First-principles data

With r²SCAN+rVV10, we obtain for a B atom (bonded to 3 H, and to O of the surface) of intact adsorbed BH3 on hydroxyl-covered (0001) face of alpha-Al2O3 bearing 15.3 bridged OH groups per square nanometre (coverage 0.73 per nm²) a shortest B–H bond of 1.21 Å, a longest B-H bond distance of 1.22 Å, an adsorbate–substrate bond distance d(B–O) of 1.58 Å and a z coordinate relative to the highest non-hydrogen atom of the slab without adsorbate of 1.6 Å.